Simulation summary

## K3NaCr2O8 in C2/c
HSE06 results
computed smallest direct gap: 4.48 eV
computed electronic band gap E$_{g}$ with SOC included: 4.45 eV

## DyMgPd in P$\bar{6}$2m, #189
r²SCAN results
reflectance trough wavelength: 400 nm
reflectivity at the dip: 39 %

## SrTeSe$_{3}$ in Pnma, #62
r2SCAN+rVV10 results
electron effective mass along b: 0.10 m_0
electron effective mass along a: 0.30 m_0
electron effective mass along [001]: 3.0 m_0

## K$_{2}$MnS$_{2}$ in Ibam, #72
r2SCAN+rVV10 results
electron effective mass along a: 0.52 m_0
electron effective mass along [001]: 0.57 m_0
electron effective mass along b: 0.65 m_0

## LiUBr$_{5}$ in C2/c, #15
r2SCAN+U results
net magnetic moment μ: 0.29 μB per atom

## CaIn$_{4}$SnSe$_{8}$ in R3m, #160
r2SCAN+rVV10 results
ρ × λ (worst axis): 73.7 ×10⁻¹⁶ Ω m²

## TlFeHfS$_{3}$ in Cmcm, #63
r²SCAN results
volume: 21.6 Å³/atom

## TlLaP2Se6 in P21/c
r2SCAN+rVV10 shifted to the HSE06 gap results
zero-frequency electronic refractive index: 2.72
optical dielectric constant: 7.43
optical constant n at 589 nm: 2.98
Δn(λ → ∞): 0.149
589 nm birefringence: 0.174
direct-transition absorption onset at α = 1 × 10⁴ cm⁻¹: 2.73 eV

## Ir$_{3}$Cu$_{2}$ in R$\bar{3}$m, #166
r²SCAN results
ρ × λ (worst axis): 11.1 ×10⁻¹⁶ Ω m²

## Sr$_{3}$YCo$_{2}$O$_{8}$ in Pm, #6
r2SCAN+U results
electric field gradient (EFG) V$_{zz}$ at yttrium nuclei: -7.64 ×10²¹ V/m²
asymmetry parameter η of the Y EFG tensor: 0.24

## C$_{12}$H$_{11}$Cl$_{2}$HgNOS in P$\bar{1}$, #2
r2SCAN+rVV10 results
E_above_hull: 269 meV per atom
cohesion energy: 4.67 eV per atom
mass density: 2.41 g/cm³
energy of formation including the spin-orbit interaction: -0.105 eV per atom

## PdPtSb in Pnma, #62
r²SCAN results
Sb quadrupolar coupling magnitude: 229 MHz
max. NQR freq. (Sb): 68.3 MHz